DFT results

Compound, Case, Functional, Remark, Result
gaseous AuCl(CNMe), name: chloro(methyl isocyanide)gold, ωB97M-V//ωB97X-D3(BJ), not checked against measurements, vertical IP 9.34 eV; adiabatic ionization energy (AIE) 9.27 eV; EA_ad 0.55 eV; anion vertical electron detachment energy (VEDE) 1.86 eV
unimolecular decomposition of CFBr₃(g) to CBr₃(g) and F(g), -, ωB97M-V//ωB97X-D3(BJ), not checked against measurements, bond dissociation energy at 0 K 4.49 eV
amorphous phase of In-Ga-Zn-O with 4:2:3 cation stoichiometry, "O atom (bonded to 1 In, 1 Ga and 1 Zn at 1.82 to 2.07 Å), quenched, defect-free, sample ID 3", HSE06 on r2SCAN geometries, such values missed their lab check; a learned potential made the glass, NQCC C_Q for ¹⁷O 4.47 MHz
Ga(NH₃) → Ga + NH₃ (gas phase), -, B2GP-PLYP-D3(BJ)//ωB97X-D3(BJ), not checked against measurements, bond dissociation energy at 0 K 0.36 eV
electron ionization of gaseous Mo(CO)₃(PF₃) with neutral loss of Mo(CO)₂(PF₃) to leave CO⁺ and 2 free electrons, -, ωB97M-V//ωB97X-D3(BJ), not checked against measurements, thermodynamic threshold (T = 0 K) 15.67 eV
the aqueous cleavage of the Si-Si bond of SiH(OH)2-SiH3 (a cluster model of silicon) by OH⁻, "3 further explicit waters, etchant at 1 mol/L, associative path", PBE0-D3(BJ)/SMD//B3LYP-D4, this method missed its lab check, Gibbs energy of activation at 25 °C taken as the largest increase from the reactants or any preceding minimum 46.0 kJ/mol; lg(k/s⁻¹) per bond from Eyring theory at 25 °C and c(etchant) = 1 mol/L 4.7
otherwise clean GaN(11-20), "reaction CH3* → CH2* + H* (decomposition of an adsorbed fragment; the group's H moves to a surface N atom that is three or more bonds from its site, and its C atom bonds to a surface Ga atom that is two bonds from its site) at two bonded surface atoms (Ga-CH3 and N-H), 1.14 nm² cell", transition-state theory on RPBE//r2SCAN+rVV10, r2SCAN+rVV10 missed its lab check on barriers; a structure isn't fully relaxed, log10 of the rate constant in s⁻¹ at 700 °C 1.9; log10 of the rate constant in s⁻¹ at 900 °C 3.8; log10 of the rate constant in s⁻¹ at 1100 °C 5.1
thermal ALD process for CoAl with Co₂(CO)₈ as the first precursor and AlH(CH₃)₂ as the second reactant on Al- and Co-co-terminated CoAl(110), "doses: 10 Pa for 2 s then 100 Pa for 10 s, with 5 s purges", a mean-field microkinetic model on RPBE//rev-vdW-DF2 (worse than guessing on published processes), "this model missed its lab check; growth from the precursor alone may be false; the model has no sink for the precursor's carbon, so any that stays limits growth; no growth of CoAl, with solid C favoured; that may be false, as this functional puts deposition too far uphill; not yet steady", net number of Al atoms deposited per unit area per cycle at 300 °C 0.0089 atoms/nm²; net number of Co atoms deposited per unit area per cycle at 300 °C 0.0075 atoms/nm²
gaseous [Sn(NMe2)2]2, -, PBE0-D3(BJ), -, dipole moment 0.25 D; E(HOMO) -5.27 eV; calculated E_LUMO − E_HOMO 4.36 eV; ZPE 860.7 kJ/mol; S°(298 K) 635 J/(mol K); harmonic wavenumber of the strongest infrared band 2933 cm^-1
the aqueous cleavage of the Si-O bond of Si(OH)3-OSiH3 (a cluster model of SiO2) by water (helped by H2PO4⁻), "3 further explicit waters, etchant at 1 mol/L, associative path", r2SCAN-D4/SMD//B3LYP-D4, this method missed its lab check; the change with temperature is unreliable, lg(k/s⁻¹) per bond from Eyring theory at 80 °C and c(etchant) = 1 mol/L 4.2; lg(k/s⁻¹) per bond from Eyring theory at 160 °C and c(etchant) = 1 mol/L 4.0
"fluorinated monoclinic HfO2(-111), with 18.3 F per nm²", "band of the Hf-F stretch of F bonded to Hf (6 modes per cell), cell covering 1.3 square nanometres", DFT-PBEsol, such values missed their lab check in r2SCAN+rVV10, harmonic band position averaged over modes with intensities as weights 649 cm^-1
the sublimation 2 CdI2(s) → Cd2I4(g), "layered structure, space group P-3m1, 1 formula unit per primitive cell", r2SCAN+rVV10//rev-vdW-DF2, the same calculation in rev-vdW-DF2 missed its lab check on differences between like compounds, "static energy of sublimation ΔE_sub, phonons and molecular vibrations excluded 218.6 kJ/mol; subl. enthalpy (298 K) 213.9 kJ/mol"
F-43m GaAs host with germanium incorporated at 1.56% of the gallium lattice positions (3.4×10²⁰ cm⁻³), "periodically repeated neutral dopants, lattice constants fixed at the undoped r2SCAN values, no SOC", TASK on r2SCAN geometries, the same calculation in HSE06 missed its lab check, calculated band gap change of the undoped host at the same electron concentration in a jellium background -0.006 eV
Al_3 cluster on α-cristobalite SiO₂(101) with 4.9 single silanols per nm², energetically preferred flat adsorption geometry, r2SCAN+rVV10, may include a change of the surface itself, minimum Al-Al interatomic distance in the cluster 2.48 Å; nearest-neighbor distance to a surface O atom 2.05 Å; total Hirshfeld spin moment of the cluster 0.7 μ_B; cluster–substrate binding energy excluding the relaxation of the detached cluster (positive = bound) 0.88 eV
O₂ adsorbed on H-terminated Ge(100)-(2×1) with one H per dimer atom, "coverage 0.78 per nm², reacted: 2 of its O on 1 Ge, inserted into a surface bond, and in the surface 1 Ge-Ge bond opened", HSE06-D3//r2SCAN+rVV10, not checked against measurements; other products may be lower, "energy of reactive adsorption from the gas phase, negative for exothermic adsorption -1.12 eV"
atomic S on the Cu(111) surface, "2.0 S atoms/nm², most stable site", r2SCAN+rVV10 on rescaled rev-vdW-DF2 geometries, the same calculation in rev-vdW-DF2 missed its lab check on pure metals, "energy change on adsorbing one sulfur atom from gaseous H₂S, leaving H₂ in the gas phase (negative if energy is released) -1.41 eV"
HF₂⁻ attack on cluster-modeled low-k organosilicate (Si(OSiH₃)₃-CH₃) in water with Si-C bond rupture, "3 additional explicit water molecules, 1 M etchant, associative mechanism", ωB97M-V/SMD//B3LYP-D4, this method missed its lab check, "electronic complexation energy (reactant complex minus separated reactants) -29.3 kJ/mol; electronic energy of the first saddle point (Si–F bond formation) measured from the separated reactants -12.3 kJ/mol; electronic energy ΔE of the addition intermediate referenced to the free reactants -23.7 kJ/mol; E_elec(TS2, Si–C breaking and H transfer) − E_elec(separated reactants) 99.0 kJ/mol; electronic energy of the product complex relative to the isolated reactants -159.7 kJ/mol"
coherently strained Mg on Nb(100), -, rev-vdW-DF2, the same calculation in r2SCAN+rVV10 missed its lab check on wetting, "ΔEf (ML 1) per atom vs. unstrained bulk metal, negative for wetting -0.77 eV; film growth energy per atom for monolayer 2, referenced to the relaxed bulk metal 0.03 eV; film growth energy per atom for monolayer 3, referenced to the relaxed bulk metal 0.00 eV; Δγ = (EML/sub − E_sub − N E_bulk)/A -1.14 J/m2; Eb(1 ML) = (E_slab + N E_atom − EML/slab)/N 2.14 eV; energy cost per atom of placing the first monolayer in the second layer, with the substrate's top layer above it 2.26 eV"
amorphous phase of In-Ga-Zn-O with 2:2:1 cation stoichiometry, "O atom (bonded to 2 Ga and 1 Zn; 2.58 Å from the defect) at interstitial H (charge -1; as a hydroxyl; nearest metals Zn at 2.5 Å, Ga at 2.5 Å, In at 2.7 Å, Ga at 2.8 Å and Ga at 2.8 Å)", DFT-r2SCAN, "such values missed their lab check; a learned potential made the glass; metals trap two of the electrons, and in HSE06 such forms are almost never as stable as charge +1", NQCC C_Q for ¹⁷O 5.49 MHz; ηQ 0.34
bare GaN(112̄0) surface, "reaction Zn (adatom) + Ga (top layer) → Zn (top layer) + Ga (adatom) (an adatom's exchange into the top layer), cell cross-section 1.14 nm² parallel to the surface", transition-state theory on HSE06-D3(BJ)//r2SCAN+rVV10, not checked against measurements, log10 of the rate constant in s⁻¹ at 700 °C 3.0; log10 of the rate constant in s⁻¹ at 900 °C 4.7; log10 of the rate constant in s⁻¹ at 1100 °C 6.0
antiparallel bilayer of H-MoTe2 in AbA BaB stacking, "atomic planes listed from the bottom, A/B/C for anions and a/b/c for cations", r2SCAN+rVV10, not checked against measurements, K-point valence band edge referenced to the upper vacuum level -5.038 eV; wavefunction weight on layer 1 from the bottom at the valence band edge Ev 50 %; wavefunction weight on layer 2 from the bottom at the valence band edge Ev 50 %; conduction band minimum at 0.60 of the way along Γ–K relative to the top vacuum level -3.897 eV; fraction of the CBM probability density in layer 1 from the bottom 50 %; fraction of the CBM probability density in layer 2 from the bottom 50 %
gaseous HONO, name: nitrous acid, PBE0-D3(BJ)//ωB97X-D3(BJ), not checked against measurements, anion vertical electron detachment energy (VEDE) 1.05 eV
a-InGaZnO₄ model prepared by cooling at 270 K/ps, "O atom (bonded to 1 Ga and 2 Zn; 3.60 Å from the defect) at an O vacancy (charge +2; the missing O was bonded to 1 In, 1 Ga and 2 Zn; nearest metals Ga at 2.2 Å, In at 2.4 Å, Zn at 2.7 Å, Zn at 2.9 Å and Ga at 3.3 Å)", DFT-r2SCAN, "not checked against measurements; a learned potential made the glass; without the cell's charged background, about 0.2 eV higher per unit of positive charge; with the core hole its sign may differ", initial-state O 1s binding energy relative to the average for oxygen in the defect-free film -0.04 eV; initial-state chemical shift of the O 1s XPS binding energy from the same atom's defect-free value -0.26 eV
OH⁻ + S(OH) fragmentation channel in DEA to gaseous S(OH)₂, -, ωB97M-V//ωB97X-D3(BJ), not checked against measurements, thermodynamic threshold (T = 0 K) 1.47 eV